According to r2SCAN + spin-orbit coupling, positive charge carriers (holes) in Ca2As (space group I4/mmm, no. 139) (remark: The undoped crystal's own electrons and holes change the coefficient by 10 μV/K or more up to 10²¹ per cm³ at 300 K, up to 10²¹ at 600 K and up to 10²¹ at 900 K, and the second set's often at heavier doping and lower temperature too. Those values, of which some even have their sign reversed, hang on the overlap, and on giving electrons and holes the same relaxation time. r2SCAN can close a real gap. HSE06 gives these bands a gap of 0.39 eV) has a peak relaxation-time-normalized power factor at 300 K of 4.4 ×10¹⁰ W/(m K² s), a peak relaxation-time-normalized power factor at 600 K of 5.7 ×10¹⁰ W/(m K² s) and a peak relaxation-time-normalized power factor at 900 K of 3.7 ×10¹⁰ W/(m K² s).

According to HSE06 + spin-orbit coupling, electrons in wurtzite AlAs (space group P63mc) has a peak relaxation-time-normalized power factor at 300 K of 40 ×10¹⁰ W/(m K² s), a peak relaxation-time-normalized power factor at 600 K of 100 ×10¹⁰ W/(m K² s) and a peak relaxation-time-normalized power factor at 900 K of 170 ×10¹⁰ W/(m K² s).

At the HSE06 + spin-orbit coupling level, electrons in the conduction band of CaCl2·2H2O (space group Pbcn, no. 60) shows a peak relaxation-time-normalized power factor at 300 K of 2.8 ×10¹⁰ W/(m K² s), a peak relaxation-time-normalized power factor at 600 K of 7.8 ×10¹⁰ W/(m K² s) and a peak relaxation-time-normalized power factor at 900 K of 14 ×10¹⁰ W/(m K² s).

At the r2SCAN + spin-orbit coupling level, positive charge carriers (holes) in Na3AgO2 (space group Ibam, no. 72) shows a peak relaxation-time-normalized power factor at 300 K of 7.5 ×10¹⁰ W/(m K² s), a peak relaxation-time-normalized power factor at 600 K of 22 ×10¹⁰ W/(m K² s) and a peak relaxation-time-normalized power factor at 900 K of 33 ×10¹⁰ W/(m K² s).

According to HSE06 + spin-orbit coupling, positive charge carriers (holes) in cubic GeTe (space group Fm-3m, no. 225) has a peak relaxation-time-normalized power factor at 300 K of 56 ×10¹⁰ W/(m K² s), a peak relaxation-time-normalized power factor at 600 K of 160 ×10¹⁰ W/(m K² s) and a peak relaxation-time-normalized power factor at 900 K of 270 ×10¹⁰ W/(m K² s).

At the r2SCAN + spin-orbit coupling level, electrons in the conduction band of CaMgTe2 (space group R-3m, no. 166) shows a peak relaxation-time-normalized power factor at 300 K of 16 ×10¹⁰ W/(m K² s), a peak relaxation-time-normalized power factor at 600 K of 54 ×10¹⁰ W/(m K² s) and a peak relaxation-time-normalized power factor at 900 K of 96 ×10¹⁰ W/(m K² s).

At the HSE06 + spin-orbit coupling level, electrons in the conduction band of In4B6O15 (space group R3, no. 146) shows a peak relaxation-time-normalized power factor at 300 K of 3.1 ×10¹⁰ W/(m K² s), a peak relaxation-time-normalized power factor at 600 K of 8.4 ×10¹⁰ W/(m K² s) and a peak relaxation-time-normalized power factor at 900 K of 15 ×10¹⁰ W/(m K² s).

According to HSE06 + spin-orbit coupling, positive charge carriers (holes) in Ba8ZrTi7O24 (space group I4mm, no. 107) has a peak relaxation-time-normalized power factor at 300 K of 13 ×10¹⁰ W/(m K² s), a peak relaxation-time-normalized power factor at 600 K of 25 ×10¹⁰ W/(m K² s) and a peak relaxation-time-normalized power factor at 900 K of 33 ×10¹⁰ W/(m K² s).

According to HSE06 + spin-orbit coupling, electrons in Sr3(AsO4)2 (space group R-3m) has a peak relaxation-time-normalized power factor at 300 K of 2.6 ×10¹⁰ W/(m K² s), a peak relaxation-time-normalized power factor at 600 K of 7.3 ×10¹⁰ W/(m K² s) and a peak relaxation-time-normalized power factor at 900 K of 13 ×10¹⁰ W/(m K² s).

According to r2SCAN + spin-orbit coupling, electrons in the conduction band of AgTaF6 (space group R-3, no. 148) (remark: The electrons are so heavy that they may hop rather than move in bands, which the calculation assumes) has a peak relaxation-time-normalized power factor at 300 K of 9.7 ×10¹⁰ W/(m K² s), a peak relaxation-time-normalized power factor at 600 K of 8.8 ×10¹⁰ W/(m K² s) and a peak relaxation-time-normalized power factor at 900 K of 6.9 ×10¹⁰ W/(m K² s).

According to HSE06 + spin-orbit coupling, electrons in the conduction band of TeSe5 (space group C2, no. 5) has a peak relaxation-time-normalized power factor at 300 K with S at least 100 μV K⁻¹ in absolute value of 4.0 ×10¹⁰ W/(m K² s) and a peak relaxation-time-normalized power factor at 600 K with S at least 100 μV K⁻¹ in absolute value of 25 ×10¹⁰ W/(m K² s).

According to r2SCAN + spin-orbit coupling, positive charge carriers (holes) in Hg2TeO3 (space group Pma2, no. 28) has a peak relaxation-time-normalized power factor at 300 K of 5.2 ×10¹⁰ W/(m K² s), a peak relaxation-time-normalized power factor at 600 K of 12 ×10¹⁰ W/(m K² s) and a peak relaxation-time-normalized power factor at 900 K of 17 ×10¹⁰ W/(m K² s).

According to r2SCAN + spin-orbit coupling, positive charge carriers (holes) in Sr2ScInS5 (space group Cmc21, no. 36) has a peak relaxation-time-normalized power factor at 300 K of 4.7 ×10¹⁰ W/(m K² s), a peak relaxation-time-normalized power factor at 600 K of 12 ×10¹⁰ W/(m K² s) and a peak relaxation-time-normalized power factor at 900 K of 20 ×10¹⁰ W/(m K² s).

At the HSE06 + spin-orbit coupling level, electrons in La2Ag2O2TeSe (space group P4mm) shows a peak relaxation-time-normalized power factor at 900 K with S at least 100 μV K⁻¹ in absolute value of 9.6 ×10¹⁰ W/(m K² s).

According to HSE06 + spin-orbit coupling, electrons in the conduction band of CsAsF6 (space group R-3, no. 148) has a peak relaxation-time-normalized power factor at 300 K of 3.6 ×10¹⁰ W/(m K² s), a peak relaxation-time-normalized power factor at 600 K of 9.4 ×10¹⁰ W/(m K² s) and a peak relaxation-time-normalized power factor at 900 K of 15 ×10¹⁰ W/(m K² s).

At the r2SCAN + spin-orbit coupling level, electrons in the conduction band of K2Sn2O3 (space group I213, no. 199) shows a peak relaxation-time-normalized power factor at 300 K of 11 ×10¹⁰ W/(m K² s), a peak relaxation-time-normalized power factor at 600 K of 34 ×10¹⁰ W/(m K² s) and a peak relaxation-time-normalized power factor at 900 K of 56 ×10¹⁰ W/(m K² s).